DFT results

- SnLi$_{2}$F$_{6}$ (P$\bar{3}$1m, No. 162): r2SCAN+rVV10 shear modulus G 45 GPa, elastic modulus (E) 111 GPa
- Fe3Co5 (Cmmm): r²SCAN shear modulus G 108 GPa, elastic modulus (E) 275 GPa